Computed values

TASK run on ScCuPb intermetallic (space group P-62m), (10-10) in-plane biaxial strain of +1.6% finished: density of electronic states g(E) within roughly 0.2 eV on either side of the Fermi level = 0.168 states/eV per atom
BEEF-vdW run on hafnium ruthenium nitride (Hf4RuN4) (space group I4/m) finished: density of electronic states g(E) within roughly 0.2 eV on either side of the Fermi level = 0.500 states/eV per atom
GGA-PBEsol run on hafnium carbide (Hf2C3) (space group Cmcm), fixed Hf2B3 cell finished: density of electronic states g(E) within roughly 0.2 eV on either side of the Fermi level = 0.261 states/eV per atom
vdW-DF2 run on CrB-type BMn, (010) in-plane biaxial strain of -1.6% finished: density of electronic states g(E) within roughly 0.2 eV on either side of the Fermi level = 0.811 states/eV per atom, mean Fermi speed = 2.273 10⁵ m/s, spin polarisation in the vicinity of the Fermi level = 32.59 %, largest atomic spin magnetic moment = 1.476 μ_B
AM05 run on FePd2Ni5 intermetallic (space group I4/mmm), 1.5 GPa finished: density of electronic states g(E) within roughly 0.2 eV on either side of the Fermi level = 0.932 states/eV per atom, spin polarisation in the vicinity of the Fermi level = -58.74 %, largest atomic spin magnetic moment = 2.829 μ_B
r²SCAN run on NiAu intermetallic (space group R-3m), fixed PdAu cell (remark: doubtful) finished: density of electronic states g(E) within roughly 0.2 eV on either side of the Fermi level = 1.246 states/eV per atom, mean Fermi speed = 3.121 10⁵ m/s
BEEF-vdW run on MoSi2-type PdTi2 (space group I4/mmm), +0.75% [100]/[001] shear strain finished: density of electronic states g(E) within roughly 0.2 eV on either side of the Fermi level = 0.695 states/eV per atom, mean Fermi speed = 3.838 10⁵ m/s, elastic strain energy = 0.229 meV atom⁻¹, shear stress = 0.625 GPa
GGA-PBEsol run on MgIrRuFeC (space group Pmmm) (remark: not the ground state) finished: density of electronic states g(E) within roughly 0.2 eV on either side of the Fermi level = 0.805 states/eV per atom, spin polarisation in the vicinity of the Fermi level = -15.63 %, arithmetic mean of the Voigt and Reuss shear moduli = 120.8 GPa, Hill Young's modulus EH = 305.1 GPa, largest atomic spin magnetic moment = 1.476 μ_B, polycrystalline Poisson's ratio ν (Hill average) = 0.262
GGA-PBEsol run on Ta7V (space group Pmmm) finished: density of electronic states g(E) within roughly 0.2 eV on either side of the Fermi level = 1.404 states/eV per atom
v2-sregTM run on barium silver germanide (BaAg2Ge3) (space group P6/mmm) finished: density of electronic states g(E) within roughly 0.2 eV on either side of the Fermi level = 0.441 states/eV per atom
r²SCAN run on nickel carbide (Ni3C) (space group P6_322) finished: density of electronic states g(E) within roughly 0.2 eV on either side of the Fermi level = 0.616 states/eV per atom, arithmetic mean of the Voigt and Reuss shear moduli = 81.23 GPa, Hill Young's modulus EH = 218.3 GPa, elastic constant C11 = 328.2 GPa, elastic constant C12 = 189.0 GPa, elastic constant C13 = 184.6 GPa
r²SCAN run on V6IrCo intermetallic (space group I4/mmm) finished: density of electronic states g(E) within roughly 0.2 eV on either side of the Fermi level = 0.888 states/eV per atom, spin polarisation in the vicinity of the Fermi level = 32.78 %, largest atomic spin magnetic moment = 1.483 μ_B
r2SCAN+rVV10+SOC run on SrAu3Sn intermetallic (space group P4/nmm) finished: density of electronic states g(E) within roughly 0.2 eV on either side of the Fermi level = 0.428 states/eV per atom
WC run on TiCrIrZn intermetallic (space group F-43m) finished: density of electronic states g(E) within roughly 0.2 eV on either side of the Fermi level = 0.263 states/eV per atom, mean Fermi speed = 2.242 10⁵ m/s, spin polarisation in the vicinity of the Fermi level = -69.18 %, largest atomic spin magnetic moment = 2.627 μ_B, magnetocrystalline anisotropy energy (positive for an easy axis) = 0.000 meV atom⁻¹, K_MCA (> 0 for an easy axis) = 0.000 MJ/m³
r²SCAN run on NaTi2O4 (space group Imm2) finished: density of electronic states g(E) within roughly 0.2 eV on either side of the Fermi level = 0.172 states/eV per atom, energy per atom referenced to the Pnma structure = 118.8 meV atom⁻¹
TM run on tantalum titanium platinum selenide (TaTiPtSe6) (space group Cm), 1 GPa finished: density of electronic states g(E) within roughly 0.2 eV on either side of the Fermi level = 0.522 states/eV per atom
GGA-PBEsol run on Nb2CoAl3 (space group R-3m) finished: density of electronic states g(E) within roughly 0.2 eV on either side of the Fermi level = 0.801 states/eV per atom, arithmetic mean of the Voigt and Reuss shear moduli = 107.1 GPa, Hill Young's modulus EH = 266.0 GPa, elastic constant C11 = 310.1 GPa, elastic constant C12 = 81.49 GPa, elastic constant C13 = 114.3 GPa
BEEF-vdW run on europium bismuth antimonide (Eu2BiSb2) (space group Immm), -1% uniaxial deformation along [010] finished: density of electronic states g(E) within roughly 0.2 eV on either side of the Fermi level = 1.176 states/eV per atom, spin polarisation in the vicinity of the Fermi level = 69.57 %, largest atomic spin magnetic moment = 6.579 μ_B
vdW-DF2 run on lanthanum gold cadmium arsenide (LaAuCdAs2) (space group P3m1) finished: density of electronic states g(E) within roughly 0.2 eV on either side of the Fermi level = 0.054 states/eV per atom, arithmetic mean of the Voigt and Reuss shear moduli = 17.84 GPa, Hill Young's modulus EH = 46.76 GPa, elastic constant C11 = 87.10 GPa, elastic constant C12 = 41.86 GPa, elastic constant C13 = 19.08 GPa
DFT-LDA run on Co4AgPd intermetallic (space group P4/mmm) finished: density of electronic states g(E) within roughly 0.2 eV on either side of the Fermi level = 0.995 states/eV per atom, spin polarisation in the vicinity of the Fermi level = -63.81 %, largest atomic spin magnetic moment = 1.722 μ_B
PBEsol+U+SOC run on ScRu2BP (space group Cmcm), on the lattice of YRu2BP finished: density of electronic states g(E) within roughly 0.2 eV on either side of the Fermi level = 0.523 states/eV per atom
r²SCAN run on PtZn7Ni (space group Fmm2) finished: density of electronic states g(E) within roughly 0.2 eV on either side of the Fermi level = 0.302 states/eV per atom, arithmetic mean of the Voigt and Reuss shear moduli = 38.61 GPa, Hill Young's modulus EH = 105.0 GPa, polycrystalline Poisson's ratio ν (Hill average) = 0.359, polycrystalline P-wave velocity = 4.255 km s⁻¹, transverse sound velocity vt of the polycrystalline aggregate = 1.994 km s⁻¹
rev-vdW-DF2 run on vanadium hafnium niobium sulfide (VHfNbS6) (space group R3) finished: density of electronic states g(E) within roughly 0.2 eV on either side of the Fermi level = 0.537 states/eV per atom, spin polarisation in the vicinity of the Fermi level = 50.16 %, largest atomic spin magnetic moment = 1.227 μ_B
GGA-PBEsol run on CRe2Si2Y2 (space group C2/m) finished: density of electronic states g(E) within roughly 0.2 eV on either side of the Fermi level = 0.543 states/eV per atom